Computed values

Ca2PN3 in Cmce, (001) surface, 16.8 Å film
functional: HISS
ionization energy: 5.1 eV

SrAg2GaGe in I4mm, zinc replacing silver, sublattice concentration 1/10
functional: PET-OMat-S (machine-learned potential)
substitution energy: -0.2 eV

Cd2HgO3 in R-3m, (10-10) surface, 3.9 Å film
functional: HSE06
remark: doubtful: it includes the strain energy of another functional's geometry
specific surface energy: 1.0 J m⁻²

Cd2HgSe2Te in Cm, neutral mercury on the cadmium site (next to 2 Se and 2 Te), simulation box of 36 atoms
functional: HSE06
calculated maximum bandgap in the neighbourhood of the Fermi energy: 0.679 eV
calculated occupied-unoccupied gap: 0.679 eV

Zr4SnSe5Te5 in P3m1, bismuth replacing tellurium (site 5 of 5), sublattice concentration 1/15
functional: HSEsol
density of states N(E) averaged over approximately E_F ± 0.4 eV: 0.185 states/eV per atom

W5Mo4, thin film exposing the (100) face, ~9 Å thick, outermost W replaced by Co
functional: HSE06
work function φ: 4.3 eV

PbO(100) slab in P2_12_12_1, thickness t = 7.9 Å
functional: HISS
EA: 2.5 eV

AuTlBr4 in C2/m, 2D form, 1-layer slab
functional: r²SCAN+rVV10
average nearest-neighbor distance ⟨d_NN⟩: 2.606 Å
vertical distance between the top and bottom atoms: 3.482 Å
unit cell dimension a: 4.165 Å
lattice parameter b: 7.391 Å

Sn5Ge4Si3 in Pm, neutral silicon-site vacancy (next to 4 Sn), pure-element reservoirs, 24-atom supercell
functional: PBEsol
remark: doubtful
defect formation energy: 0.6 eV

CrFeSb4(110) slab in P2/m, thickness t = 11.1 Å
functional: r2SCAN
work function φ: 4.6 eV

HfTa2Nb2C5 in C2/m
functional: PBEsol
K_0: 316 GPa

Ba3Zn2Ge4, thin film exposing the (110) face, roughly 8 angstroms thick, using the ordered phase's crystallographic axes, outermost zinc atoms replaced by magnesium
functional: PBEsol
work function φ: 2.8 eV